1. Cr$_{3}$B$_{2}$ (space group P4/mbm): r2SCAN meta-GGA maximum magnetic moment on an individual atom 1.11 μB, μ$_{0M}$ 0.09 T, magnitude of the spin polarisation of the Fermi-level density of states 5 %, E(lowest non-FM order) − E(FM) -10.9 meV per magnetic atom
2. CrRu (space group Pmma): r2SCAN meta-GGA maximum magnetic moment on an individual atom 2.38 μB, μ$_{0M}$ 0.00 T, magnitude of the spin polarisation of the Fermi-level density of states 0.00 %, E(lowest non-FM order) − E(FM) -28 meV per magnetic atom
3. AuGaSiF$_{6}$ (space group P3): r2SCAN meta-GGA maximum magnetic moment on an individual atom 0.07 μB, μ$_{0M}$ 0.00 T, magnitude of the spin polarisation of the Fermi-level density of states 43 %
4. CoGaSe$_{3}$ (space group P2$_{1}$): r2SCAN+rVV10 maximum magnetic moment on an individual atom 2.33 μB, μ$_{0M}$ 0.00 T, E(lowest non-FM order) − E(FM) -66 meV per magnetic atom
5. FePdAl$_{2}$ (space group Pm-3m): r2SCAN meta-GGA (remark: the magnetic order is undecided) maximum magnetic moment on an individual atom 1.30 μB, μ$_{0M}$ 0.09 T, magnitude of the spin polarisation of the Fermi-level density of states 6 %, E(lowest non-FM order) − E(FM) -143 meV per magnetic atom
6. RuIrO5 (space group C2/m): r2SCAN+rVV10 maximum magnetic moment on an individual atom 0.90 μB, μ$_{0M}$ 0.00 T, magnitude of the spin polarisation of the Fermi-level density of states 0.00 %
7. SrAcFeReO6 (space group P4/mmm): r2SCAN+U maximum magnetic moment on an individual atom 3.83 μB, μ$_{0M}$ 0.00 T, E(lowest non-FM order) − E(FM) -337 meV per magnetic atom
8. V$_{5}$O$_{6}$ (space group P-1): r2SCAN meta-GGA maximum magnetic moment on an individual atom 1.96 μB, μ$_{0M}$ 0.00 T, E(lowest non-FM order) − E(FM) -274 meV per magnetic atom
9. InMo(BO$_{3}$)$_{2}$ (space group C2/c): r2SCAN meta-GGA maximum magnetic moment on an individual atom 1.76 μB, μ$_{0M}$ 0.00 T, E(lowest non-FM order) − E(FM) -15.5 meV per magnetic atom
10. Ta$_{2}$Cr$_{4}$SiC$_{4}$P (space group Pmma): r2SCAN meta-GGA (remark: the magnetic order is undecided) maximum magnetic moment on an individual atom 1.96 μB, μ$_{0M}$ 0.66 T, magnitude of the spin polarisation of the Fermi-level density of states 26 %, E(lowest non-FM order) − E(FM) 1 meV per magnetic atom
11. LiNiO2 (space group I41/a): HSE06 hybrid DFT maximum magnetic moment on an individual atom 0.86 μB, μ$_{0M}$ 0.00 T, E(lowest non-FM order) − E(FM) -1 meV per magnetic atom
12. CrP2N5 (space group P-1): r2SCAN+rVV10 (remark: the magnetic order is undecided) maximum magnetic moment on an individual atom 3.05 μB, μ$_{0M}$ 0.15 T, E(lowest non-FM order) − E(FM) -4 meV per magnetic atom
13. LaMnO3 (space group P63cm): r2SCAN+U (remark: the magnetic order is undecided) maximum magnetic moment on an individual atom 3.32 μB, μ$_{0M}$ 0.00 T, magnitude of the spin polarisation of the Fermi-level density of states 0.00 %, E(lowest non-FM order) − E(FM) 0.0 meV per magnetic atom [measured: LaMnO3 (Pnma): ordered moment = 3.7 μB (for Mn)]
14. ScZr$_{8}$Co$_{9}$Ni$_{3}$Sn$_{9}$ (space group P31m): r2SCAN meta-GGA maximum magnetic moment on an individual atom 1.41 μB, μ$_{0M}$ 0.00 T, magnitude of the spin polarisation of the Fermi-level density of states 0.00 %
15. Mn3SiO8 (space group P2/m): r2SCAN+U maximum magnetic moment on an individual atom 2.52 μB, μ$_{0M}$ 0.00 T, E(lowest non-FM order) − E(FM) -23 meV per magnetic atom
16. ErMn$_{7}$O$_{12}$ (space group Im-3): r2SCAN+U (remark: 4f moments left out) maximum magnetic moment on an individual atom 3.52 μB, μ$_{0M}$ 1.60 T, magnitude of the spin polarisation of the Fermi-level density of states 100 %, E(lowest non-FM order) − E(FM) 24 meV per magnetic atom
17. Sc$_{4}$B$_{3}$Bi (space group Cmmm): r2SCAN meta-GGA (remark: the magnetic order is undecided) maximum magnetic moment on an individual atom 0.18 μB, μ$_{0M}$ 0.09 T, magnitude of the spin polarisation of the Fermi-level density of states 14 %
18. RuV$_{2}$O$_{6}$ (space group P2$_{1}$): r2SCAN+U maximum magnetic moment on an individual atom 0.82 μB, μ$_{0M}$ 0.00 T
19. TaCo$_{6}$Ga (space group Fm-3m): r2SCAN meta-GGA (remark: the magnetic order is undecided) maximum magnetic moment on an individual atom 1.56 μB, μ$_{0M}$ 0.00 T, magnitude of the spin polarisation of the Fermi-level density of states 0.00 %, E(lowest non-FM order) − E(FM) -2 meV per magnetic atom
20. KBiScOsO$_{6}$ (space group P2$_{1}$): HSE06 hybrid DFT maximum magnetic moment on an individual atom 1.31 μB, μ$_{0M}$ 0.00 T, E(lowest non-FM order) − E(FM) -46 meV per magnetic atom
21. In$_{3}$WO$_{6}$ (space group P-1): r2SCAN+U maximum magnetic moment on an individual atom 1.53 μB, E(lowest non-FM order) − E(FM) -112 meV per magnetic atom
22. MgFeGa (space group P4/nmm): r2SCAN meta-GGA maximum magnetic moment on an individual atom 2.64 μB, μ$_{0M}$ 0.00 T, magnitude of the spin polarisation of the Fermi-level density of states 0.00 %, E(lowest non-FM order) − E(FM) -20 meV per magnetic atom
23. Mg$_{2}$TiO$_{3}$ (space group Immm): r2SCAN+U maximum magnetic moment on an individual atom 1.28 μB, μ$_{0M}$ 0.00 T, E(lowest non-FM order) − E(FM) -50 meV per magnetic atom
24. ZnCr$_{4}$N$_{5}$ (space group I4/m): r2SCAN meta-GGA maximum magnetic moment on an individual atom 2.23 μB, μ$_{0M}$ 0.00 T, magnitude of the spin polarisation of the Fermi-level density of states 0.00 %, E(lowest non-FM order) − E(FM) -112 meV per magnetic atom